Compound  Space group  Method  Formation energy [eV per atom]
RbCrS2O8  P-3  DFT-r2SCAN  -1.9